## Ca2Cu3O5 (Cmmm), (100) surface, 5.8 Å film
HSE results
remark: doubtful: it includes the strain energy of another functional's geometry
surface energy: 1.00 J m-2

## CaScSe2 (P4/mmm), (110) surface, 5.6 Å film
HSE results
remark: doubtful: it includes the strain energy of another functional's geometry
surface energy: 0.38 J m-2

## AlAgS$_2$(010) slab (Pna2$_1$), 15.7 Å film
r2SCAN+D4 results
remark: doubtful: it includes the strain energy of another functional's geometry
surface energy: 0.64 J m-2

## Zr3Ni (Cmcm), (110) surface, 12.3 Å film
SevenNet-0 (machine-learned potential) results
surface energy: 1.84 J m-2

## Fe3Co4 (I4/mmm), (101) surface, 8.3 Å film
AM05 results
remark: doubtful: it includes the strain energy of another functional's geometry
surface energy: 3.22 J m-2

## CuSrSF(100) slab (P4/nmm), 5.8 Å film
r2SCAN+D4 results
surface energy: 0.88 J m-2

## ordered In$_{0.5}$Ga$_{0.5}$P$_{0.5}$Sb$_{0.5}$(100) slab (Pmm2), 14.7 Å film
r²SCAN results
surface energy: 0.39 J m-2

## In$_3$AgRh$_2$La$_3$(10$\bar{1}$0) slab (P$\bar{6}$2m), 6.5 Å film
r2SCAN+rVV10 results
surface energy: 1.23 J m-2

## AlAg$_2$F$_5$(010) slab (Immm), 14.0 Å film
GGA-PBEsol results
surface energy: 0.57 J m-2

## Ca2ZrO4 (Pbam), (010) surface, 14.7 Å film
MACE-MPA-0 (machine-learned potential) results
surface energy: 1.09 J m-2

## Ca$_2$SiO$_4$(010) slab (C2/c), 11.0 Å film
LDA results
remark: doubtful: it includes the strain energy of another functional's geometry
surface energy: 0.86 J m-2

## Rh$_3$Ti(10$\bar{1}$0) slab (P6$_3$/mmc), 9.4 Å film
HSE results
remark: doubtful: it includes the strain energy of another functional's geometry
surface energy: 2.49 J m-2